First-principles data

| crystal | symmetry | method | ΔH<sub>f</sub> [eV atom⁻¹] | observed |
|---|---|---|---|---|
| cubic CsSnCl<sub>3</sub> | Pm-3m | r2SCAN meta-GGA | -1.64 | - |
| Ca2MnVO6 | P21/c | r2SCAN meta-GGA | -2.83 | - |
| intermetallic GdPtCu<sub>3</sub>Zn | P-6m2 | r2SCAN meta-GGA | -0.42 | - |
| InCl (indium chloride) | P2<sub>1</sub>3 | r2SCAN+rVV10 | -0.97 | InCl (cubic, P213): formation enthalpy -186 kJ/mol, or -0.964 eV/atom |
| Br<sub>2</sub>·H<sub>2</sub>O | C2/c | r2SCAN+rVV10 | -0.58 | - |
| RbCuSb<sub>2</sub>Te<sub>4</sub> | P2<sub>1</sub>/m | r2SCAN+rVV10 | -0.31 | - |
| ThFeP<sub>2</sub> (thorium iron phosphide) | P4/nmm | r2SCAN meta-GGA | -0.97 | - |
| Li2FeSbO6 | R3 | GGA-PBE | -1.43 | - |
| RbMnClF<sub>4</sub> | P4/mmm | r2SCAN+U | -2.38 | - |
| Li2CaTiO4 | Pmn21 | r2SCAN meta-GGA | -2.93 | - |
| Lu<sub>4</sub>N<sub>2</sub>S<sub>3</sub> | C2/m | r2SCAN meta-GGA | -2.20 | - |
| RaCdSiTe4 | I222 | HSE06+D3 | -0.75 | - |